Calculated properties

According to CCSD(T)//ωB97X-D3(BJ), the gas-phase ion-pair formation e⁻ + ZrCpCl → ZrCl⁺ + Cp⁻ + e⁻ (remark: not checked against measurements) has a reaction threshold energy from thermochemistry at 0 K of 9.88 eV.
According to PBE0-D3(BJ)//ωB97X-D3(BJ), the gas-phase reaction e + ZnH(NH2) → NH2⁺ + ZnH + 2e (remark: not checked against measurements) has a reaction threshold energy from thermochemistry at 0 K of 14.57 eV.
At the r2SCAN-D4//ωB97X-D3(BJ) level, the gas-phase DEA reaction e⁻ + MoI → Mo + I⁻ (remark: not checked against measurements) shows a reaction threshold energy from thermochemistry at 0 K of -0.46 eV.
At the PBE0-D3(BJ)//ωB97X-D3(BJ) level, dissociative electron attachment to gas-phase InCl3(OH2) yielding Cl⁻ and InCl2(OH2) (remark: not checked against measurements) shows a reaction threshold energy from thermochemistry at 0 K of 0.25 eV.
At the PBE0-D3(BJ)//ωB97X-D3(BJ) level, the gas-phase dissociative ionization e⁻ + SnH2(NMe3) → SnH2⁺ (as loosely held pieces) + NMe3 + 2 e⁻ (remark: not checked against measurements) shows a reaction threshold energy from thermochemistry at 0 K of 8.79 eV.
At the ωB97M-V//ωB97X-D3(BJ) level, electron-impact ion-pair formation from gas-phase Co(SiCl3) giving Co⁺ + SiCl3⁻ (remark: not checked against measurements) shows a reaction threshold energy from thermochemistry at 0 K of 7.08 eV.
According to B2GP-PLYP-D3(BJ)//ωB97X-D3(BJ), the gas-phase dissociative electron attachment e⁻ + InMe(iBu) → In(iBu)⁻ + CH3 (remark: not checked against measurements) has a reaction threshold energy from thermochemistry at 0 K of 0.85 eV.
At the PBE0-D3(BJ)//ωB97X-D3(BJ) level, the gas-phase dissociative electron attachment e⁻ + styrene → Ph⁻ + C2H3 (remark: not checked against measurements) shows a reaction threshold energy from thermochemistry at 0 K of 3.94 eV.
At the B2GP-PLYP-D3(BJ)//ωB97X-D3(BJ) level, the gas-phase dissociative electron attachment e⁻ + AlH2Et → AlH2 + C2H5⁻ (remark: not checked against measurements) shows a reaction threshold energy from thermochemistry at 0 K of 3.52 eV.
According to r2SCAN-D4//ωB97X-D3(BJ), the gas-phase dissociative electron attachment e⁻ + TiCpMe → TiCp⁻ + CH3 (remark: not checked against measurements; a ground state's spin is unsure; an electronic state is unsure) has a reaction threshold energy from thermochemistry at 0 K of 2.42 eV.
According to ωB97M-V//ωB97X-D3(BJ), the electron-induced fragmentation of a free Ag(PH3) molecule into a singly charged silver cation, neutral PH3 and 2 outgoing electrons (remark: not checked against measurements) has a reaction threshold energy from thermochemistry at 0 K of 7.43 eV.
At the B2GP-PLYP-D3(BJ)//ωB97X-D3(BJ) level, the gas-phase dissociative ionization e⁻ + AlMe3(PMe3) → AlMe3⁺ + PMe3 + 2 e⁻ (remark: not checked against measurements) shows a reaction threshold energy from thermochemistry at 0 K of 9.80 eV.
At the ωB97M-V//ωB97X-D3(BJ) level, gas-phase negative ion formation via e⁻ + BBr3(CO) → BBr2(CO)⁻ + Br (remark: not checked against measurements) shows a reaction threshold energy from thermochemistry at 0 K of 0.90 eV.
At the B2GP-PLYP-D3(BJ)//ωB97X-D3(BJ) level, the gas-phase dissociative electron attachment e⁻ + nPrSH → nPr + SH⁻ (parent molecule: 1-propanethiol) (remark: not checked against measurements) shows a reaction threshold energy from thermochemistry at 0 K of 0.86 eV.
At the r2SCAN-D4//ωB97X-D3(BJ) level, the gas-phase dissociative electron attachment e⁻ + ZnEtCl → ZnEt + Cl⁻ (remark: not checked against measurements) shows a reaction threshold energy from thermochemistry at 0 K of 1.04 eV.
According to r2SCAN-D4//ωB97X-D3(BJ), the gas-phase dissociative electron attachment e⁻ + SiCl2(NMe2)2 → SiCl(NMe2)2⁻ + Cl (remark: not checked against measurements) has a reaction threshold energy from thermochemistry at 0 K of 3.33 eV.
At the CCSD(T)//ωB97X-D3(BJ) level, the appearance of Cl⁺ from gaseous InClI2 under electron impact (co-products: InI2 + 2 e⁻) (remark: not checked against measurements) shows a reaction threshold energy from thermochemistry at 0 K of 16.51 eV.
According to r2SCAN-D4//ωB97X-D3(BJ), the gas-phase electron-impact dissociative ionization e + IrOI2 → IrI2⁺ + O + 2e (remark: not checked against measurements; a ground state's spin is unsure) has a reaction threshold energy from thermochemistry at 0 K of 13.68 eV.
According to PBE0-D3(BJ)//ωB97X-D3(BJ), the gas-phase dissociative electron attachment e⁻ + PGMEA → CH3OCH2CH(CH3)OCO⁻ + CH3 (parent molecule: 1-methoxy-2-propyl acetate) (remark: not checked against measurements) has a reaction threshold energy from thermochemistry at 0 K of 2.68 eV.
According to ωB97M-V//ωB97X-D3(BJ), the gas-phase DEA pathway from SiF3(SH) to the fragment anion SH⁻ and its neutral counterpart SiF3 (remark: not checked against measurements) has a reaction threshold energy from thermochemistry at 0 K of 1.93 eV.
At the PBE0-D3(BJ)//ωB97X-D3(BJ) level, gas-phase negative ion formation via e⁻ + WO2Cl → WO2⁻ + Cl (remark: not checked against measurements) shows a reaction threshold energy from thermochemistry at 0 K of 2.80 eV.
At the r2SCAN-D4//ωB97X-D3(BJ) level, the gas-phase dissociative ionization e⁻ + AlCl(NMe3) → Al(NMe3)⁺ + Cl + 2 e⁻ (remark: not checked against measurements) shows a reaction threshold energy from thermochemistry at 0 K of 9.92 eV.
According to r2SCAN-D4//ωB97X-D3(BJ), the gas-phase dissociative electron attachment e⁻ + LaH(vinyl)2 → La(vinyl)2⁻ + H (remark: not checked against measurements) has a reaction threshold energy from thermochemistry at 0 K of 2.26 eV.
According to B2GP-PLYP-D3(BJ)//ωB97X-D3(BJ), the gas-phase dissociative electron attachment e⁻ + Co(CO)(NO)(NCMe) → Co(CO)(NCMe) + NO⁻ (NCMe: acetonitrile) (remark: not checked against measurements; the double hybrid and the other functionals disagree; spin-contaminated) has a reaction threshold energy from thermochemistry at 0 K of 0.65 eV.